DFT-r2SCAN gives PtCu2Au (space group P4/mmm) a main component V_zz of the EFG tensor at Pt of 7.65 ×10²¹ V/m² and an EFG asymmetry parameter η at the Pt site of 0.00.